{"compound": "amorphous InGaZnO4 of low density (5.53 g/cm³)", "system": "Zn atom (bonded to 5 O at 1.92 to 2.23 Å), defect-free, quenched sample 2", "method": "HSE06 on r²SCAN geometries", "remark": "such values missed their lab check; a learned potential made the glass", "C_Q(⁶⁷Zn) [MHz]": -28.9}